Simulation summary

DFT-LDA run on ScIn2Se4 in R-3m, sheet, 2 ML finished: cleavage energy Ecl = 0.32 J/m2
r2SCAN meta-GGA run on WMo2AlN4(11-20) surface in P3m1, 7.4 Å thick film finished: work function φ = 3.84 eV
r2SCAN+D3(BJ) run on ordered Mg0.5Hg0.5Te(110) surface in I-42d, 13.7 Å thick film finished: CBM depth below vacuum = 3.90 eV
PET-OMAD-S (machine-learned potential) run on MgTi2C in P63/mmc, (11-20) surface, 7.7 Å film finished: γ_surf = 2.17 J/m2